Simulation summary

Formula  Symmetry  System  Theory  Magnetization M [μ_B/atom]
hexagonal Mn6BSi2  P-62m, No. 189  FM  DFT-r2SCAN  1.98